At the r2SCAN+rVV10 level, a free-standing (010) film of 6 cation layers cut from polar orthorhombic (Pca21) ZrO2 (polar axis c, with 1 × (3 O replaced by 2 N) on each face per 27 Å² cell) (remark: not checked against measurements) shows a bond length averaged over cation layer 1 as counted from each of the two surfaces of 2.051 Å, a bond length averaged over cation layer 2 as counted from each of the two surfaces of 2.164 Å and a bond length averaged over cation layer 3 as counted from each of the two surfaces of 2.150 Å.

According to PBEsol + Landauer transport, the asymmetric 61.9° grain boundary (1 -5 5)/(-7 -1 1) (Σ17) in fcc Ir (remark: the same calculation in r2SCAN missed its lab check) has an area-normalized resistance of 0.475 fΩ m², a mean electron reflection probability for incidence from the (1 -5 5) grain of 49.0 %, a mean electron reflection probability for incidence from the (-7 -1 1) grain of 49.6 % and a conductance per area from the Landauer formula of 1.038 ×10¹⁵ S/m².

At the r2SCAN+rVV10 level, wurtzite GaN with Zn on 25% of the cation sites and Zr on 25% of the cation sites (stress-free, one quasi-random Ga24Zn12Zr12N48 cell, single domain) (remark: not checked against measurements) shows a piezoelectric coefficient e33 of 2.74 C m⁻², a piezoelectric coefficient e31 of -0.57 C m⁻², a piezoelectric coefficient e15 of -0.28 C m⁻² and an effective piezoelectric stress coefficient e31,f of a clamped film of -2.20 C m⁻².

According to ωB97M-V//ωB97X-D3(BJ), the gas-phase dissociative ionization e⁻ + TaCl4(OSiH3) → TaCl3(OSiH3)⁺ + Cl + 2 e⁻ (remark: not checked against measurements) has a thermodynamic threshold energy at 0 K of 10.38 eV.

At the ωB97M-V/SMD//B3LYP-D4 with no outer waters level, aqueous [Fe(NH3)2(H2O)4]³⁺ (octahedral, sextet) shows a Fe–NH3 Wiberg bond index of 0.32, a minimum Fe–water Wiberg bond order of 0.22 and a largest Fe–O(water) Wiberg bond index of 0.25.

According to DFT-r2SCAN, a vacant O site near the interface of (001)-oriented monoclinic HfO2 on amorphous SiO2 (site 5.9 Å inside monoclinic HfO2, counted from interface 2, coordinated to 3 Hf) (remark: one site in one model; one charge is only metastable; the same calculation in HSE06 missed its lab check) has a trap level Et(-1/-2) above EV of monoclinic HfO2 of 4.74 eV.

According to DFT-r2SCAN, a Ga atom (bonded to 4 O; 3.79 Å from the defect) at interstitial H (charge +1; as a hydroxyl; nearest metals Ga at 2.4 Å, Ga at 2.4 Å, In at 2.9 Å, In at 3.1 Å and Ga at 3.1 Å) in amorphous In-Ga-Zn oxide (In:Ga:Zn = 2:2:1) (remark: not checked against measurements; a learned potential made the glass; without the cell's charged background, about 0.2 eV higher per unit of positive charge; with the core hole its sign may differ) has an initial-state Ga 1s core-level binding energy shift relative to the Ga average in the defect-free film of 0.05 eV and a ΔEB(Ga 1s, initial state) with respect to the same site in the defect-free cell of -0.09 eV.

According to RPBE//r2SCAN+rVV10, the etch step Br2(g) → Br (near the surface, with no covalent bond to it) + Br (on its neighbour Si), with none of the surface's bonds parted, where Br isn't free, but shares its unpaired electron with Br, 2.9 Å away (the first reaction of Br2 near the Si-Si back bond of (*Si)2(*SiBr)SiBr) on Si(100)-(2×1) passivated with one Br per dimer atom (two per dimer) (periodic surface cell, 1.18 nm² in area) (remark: r2SCAN+rVV10 missed its lab check on barriers; a higher saddle may lie on the way; a lower path may exist; a spin crossing wasn't calculated; a structure isn't fully relaxed; another bond may react more easily; the saddle may be that of another motion) has an energy barrier from the adsorbed state of 2.14 eV, a transition-state energy relative to the separated reactants of 2.26 eV, a barrier height for the reverse reaction of 0.07 eV and an overall barrier (largest rise from any state to a later one) of 2.26 eV.

According to scalar-relativistic Hartree-Fock, an isolated system of two neutral palladium atoms (lowest electronic state found, unrestricted calculation) (remark: unlike r2SCAN's) has a net number of unpaired electrons at 0.45 Å of 8, a net number of unpaired electrons at 0.5 Å of 6, a net number of unpaired electrons at 1.2 Å of 6, a net number of unpaired electrons at 1.3 Å of 4 and a net number of unpaired electrons at 2.4 Å of 0.00.

According to DFT-HSE06, Pca2_1 Hf0.5Zr0.5O2:(Y,Ti) with 12.5% Y and 6.25% Ti on the cation sublattice and 3.12% charge-compensating V_O on the O sublattice (0 GPa, Hf13Zr13Y4Ti2O62 quasirandom supercell, single configuration, single domain, 1-axis on the long axis, 3-axis on the polarization vector as defined from cubic fluorite) (remark: not checked against measurements; the polar phase is strongly distorted) has a piezoelectric coefficient e33 of -0.53 C m⁻², a piezoelectric coefficient e31 of -0.77 C m⁻², a piezoelectric coefficient e32 of -0.56 C m⁻², a piezoelectric coefficient e15 of 0.01 C m⁻² and a piezoelectric coefficient e24 of 0.70 C m⁻².

According to DFT-r2SCAN, an O vacancy with one H inside, in amorphous InGaO (cation ratio In:Ga = 3:1) (averaged across sites) (remark: a learned potential made the glass; not checked against measurements) has an energy of reaction per H for incorporation of H from H2 gas into the vacancy, q = 0 before and +1 after filling, EF at CBM (negative = exothermic) of -0.72 eV and an energy of reaction per H for incorporation of H from H2 gas into the vacancy, q = +2 before and +1 after filling, EF at CBM (negative = exothermic) of 0.12 eV.

According to DFT-HSE06, monoclinic (P21/c) HfO2 with Te on 12.5% of the cation sites (stress-free, one quasi-random Hf28Te4O64 cell) (remark: not checked against measurements) has a mean electronic dielectric constant of 4.47.